Computed values

Os$_2$Pu (Fd$\bar{3}$m, #227)
functional: r²SCAN
remark: doubtful
density of states within about 0.2 eV of the Fermi energy: 1.687 states/eV per atom
spin polarization near the Fermi level: 49.37 %
highest spin moment of any atom: 4.745 μ_B

Ni$_9$ScLa$_2$ (R$\bar{3}$m, #166)
functional: SOGGA
remark: doubtful: it includes the strain energy of another functional's geometry
enthalpy of formation: -0.30 eV per atom

Lu4Te3S4 (C2/m)
functional: HSE06
calculated bandgap: 2.07 eV

Y$_2$NBi (P4/nmm, #129), +2.25% shear strain between [100] and [001]
functional: vdW-DF-C09
density of states within about 0.2 eV of the Fermi energy: 0.114 states/eV per atom

Mo$_4$W$_5$Ta (P4/mmm, #123), +3% biaxial strain in the (001) plane
functional: HSE06
remark: doubtful
density of states within about 0.2 eV of the Fermi energy: 0.343 states/eV per atom

Ge$_2$Si$_3$C$_2$ (R3m, #160)
functional: PET-OMat-S (machine-learned potential)
isotropic shear modulus μ (Hill approximation): 56.85 GPa
Young's modulus (Voigt–Reuss–Hill average): 145.0 GPa
elastic constant C$_{11}$: 161.8 GPa
elastic constant C$_{12}$: 53.21 GPa
elastic constant C$_{13}$: 78.93 GPa
elastic constant C$_{33}$: 255.7 GPa

Ga$_2$Ni$_4$Ir$_2$C (P4/mmm, #123)
functional: r²SCAN
volume per atom: 11.8 Å³ per atom

N$_2$S$_7$ (P$\bar{1}$, #2)
functional: rev-vdW-DF2
enthalpy of formation: 0.23 eV per atom

Ir$_3$Sc$_4$ (R$\bar{3}$m, #166), -1% uniaxial strain along [11-20]
functional: r²SCAN
density of states within about 0.2 eV of the Fermi energy: 0.573 states/eV per atom
E$_{strain}$: 0.732 meV per atom
uniaxial tensile stress (negative in compression): -1.298 GPa

Ag$_2$MgGeSe$_4$ (C2, #5)
functional: HSE06
calculated bandgap: 1.64 eV

ZnSn$_2$BeTe$_4$ (C2/m, #12), -3% biaxial strain in the (001) plane
functional: PBEsol
unit-cell parameter a: 14.41 Å
lattice parameter b: 3.977 Å
cell length c: 6.969 Å
ρ$_{calc}$: 6.938 g/cm^3
average nearest-neighbor distance ⟨d$_{NN}$⟩: 2.795 Å
minimum first-shell coordination distance d$_{min}$ of Be: 2.679 Å

Au4Ag4Sn (I4/mmm)
functional: HSE06
density of states within about 0.2 eV of the Fermi energy: 0.225 states/eV per atom

Ge$_4$SiC (P3m1, #156), -3% biaxial strain in the (0001) plane
functional: HSE06
calculated bandgap: 0.00 eV

ZrTaCrC (P-6m2)
functional: PBEsol+DMFT
calculated bandgap: 0.00 eV

Li2CdSTe (P3m1), +4.5% biaxial strain in the (0001) plane
functional: DD-RSH-CAM
calculated bandgap: 2.70 eV

NbHfS$_4$ (P$\bar{3}$m1, #164)
functional: LDA (VWN)
density of states within about 0.4 eV of the Fermi energy: 0.359 states/eV per atom

CdK$_2$GeO$_4$ (I$\bar{4}$, #82)
functional: rMGGAC
calculated bandgap: 3.30 eV

La2SnI2 (R-3m)
functional: CAM-B3LYP
calculated bandgap: 3.47 eV

Fe11Si (Cmmm), at 9 GPa
functional: SevenNet-0 (machine-learned potential)
volume per atom: 10.9 Å³ per atom

VZr$_4$C$_3$N$_2$ (R$\bar{3}$m, #166)
functional: PBEsol
unit-cell parameter a: 3.209 Å
cell length c: 38.92 Å
ρ$_{calc}$: 6.886 g/cm^3
average nearest-neighbor distance ⟨d$_{NN}$⟩: 2.245 Å

Zn$_4$SSe$_3$ (Pmn2$_1$, #31)
functional: r²SCAN
volume per atom: 21.9 Å³ per atom

ZrNa$_2$SeO$_6$ (R$\bar{3}$, #148), +1% biaxial strain in the (0001) plane
functional: MS1
volume per atom: 11.3 Å³ per atom

HfPtCuIn (P4/nmm)
functional: r²SCAN
ρ$_{calc}$: 12.90 g/cm^3
average nearest-neighbor distance ⟨d$_{NN}$⟩: 2.771 Å

GeClF3 (Cmc21), at 3 GPa
functional: HSE06+D3
calculated bandgap: 6.24 eV